| compound | system | theory | remark | result |
|---|---|---|---|---|
| α-cristobalite SiO2(101) slab bearing 4.9 single silanols (≡Si-OH) per square nanometer of surface | band of the Si-O stretch of OH bonded to Si (mixed with the bend of OH bonded to Si; motion of the slab's own bonds; 3 modes per cell) at the reacting site before the step O-H* + MoOCl4 → O-MoOCl3* + HCl, 1.6 nm² surface cell | rev-vdW-DF2 | - | average bond length for the stretching mode 1.645 Å |
| bare monoclinic HfO2(-111) | band of the antisymmetric C-H stretch of CH3 bonded to N (the higher in wavenumber of 2 such; one mode per cell) at the reacting site after the step SiMe3(NMe2) → SiMe3* + NMe2*, 1.3 nm² cell | r2SCAN+rVV10 | the product may have lower forms | average bond length for the stretching mode 1.094 Å; Cartesian interatomic force constant along the bond 29.3 eV/Å² |
| otherwise bare Si(001)-2×1 | band of the Si-Si stretch of SiH2 bonded to two Si (mixed with the motion of the slab's own bonds; the lower in wavenumber of 2 such; one mode per cell) at the reacting site before the step SiH2* → Si* + H2(g) (bridging the two atoms of one dimer (Si and Si)), 2.4 nm² surface cell | r2SCAN+rVV10 | - | average bond length for the stretching mode 2.321 Å; Cartesian interatomic force constant along the bond 8.8 eV/Å² |
| H-covered Ge(111) | band of the Ge-H stretch of GeH bonded to three Ge (one mode per cell) at the reacting site before the step GeH3(g) + H* → GeH4(g) (at a surface Ge atom), 1.2 nm² cell | r2SCAN+rVV10 | - | average bond length for the stretching mode 1.545 Å; Cartesian interatomic force constant along the bond 14.6 eV/Å² |
| β-Si3N4(0001) with 6.0 NH2 and 6.0 NH per nm² | band of the antisymmetric N-C stretch of CH3 bonded to N (mixed with the skeletal bend at Si bonded to C and three N; 2 modes per cell) at the reacting site after the step N-H* + SiMe2(NMe2)2 → N-SiMe(NMe2)2* + CH4, 1.5 nm² cell | rev-vdW-DF2 | the product may have lower forms | average bond length for the stretching mode 1.453 Å |
| hydroxylated α-Al2O3(0001) surface with 15.3 bridging OH groups per nm² | band of the O-H stretch of OH bonded to two Al (mixed with the O-H stretch of weakly hydrogen-bonded OH bonded to two Al; one mode per cell) at the reacting site after the step O-H* + SiH2Cl2 → O-SiH2Cl* + HCl, 1.4 nm² surface cell | r2SCAN+rVV10 | the product may have lower forms | average bond length for the stretching mode 0.959 Å; Cartesian interatomic force constant along the bond 49.2 eV/Å²; contribution of the assigned motion to the band 51 % |